According to DFT-r2SCAN, AuSbS2 (No. 15) has a formation energy of -0.2 eV atom⁻¹.

According to DFT-r2SCAN, MgIn (Fd-3m) has a formation energy of -0.1 eV atom⁻¹.

According to DFT-r2SCAN, Ag2BeSiO4 (No. 7) has a formation energy of -1.9 eV atom⁻¹.

At the r²SCAN+rVV10 level, Sb2OS2 (No. 62) shows a formation energy of -0.7 eV atom⁻¹.

According to DFT-r2SCAN, SrLaOs2Ir2Si4 (C222) has a formation energy of -0.9 eV atom⁻¹.

At the r²SCAN+rVV10 level, GaAl4Sb5 (No. 160) shows a formation energy of -0.2 eV atom⁻¹.

According to r²SCAN+rVV10, Cs3InSb2 (No. 62) has a formation energy of -0.6 eV atom⁻¹.

At the DFT-r2SCAN level, Mg49Ge17Bi6Sb4 (F-43m) shows a formation energy of -0.3 eV atom⁻¹.

At the r²SCANh level, Ca7(CN2)3F8 (No. 166) shows a formation energy of -2.6 eV atom⁻¹.

At the rev-vdW-DF2 level, GeSb2PTeI3 (No. 160) shows a formation energy of -0.2 eV atom⁻¹.

At the r²SCAN+rVV10 level, K2Cd2Te3 (No. 15) shows a formation energy of -0.9 eV atom⁻¹.

At the r²SCAN+rVV10 level, Tl4RaSe7 (No. 7) (ISPIN = 1) shows a formation energy of -0.6 eV atom⁻¹.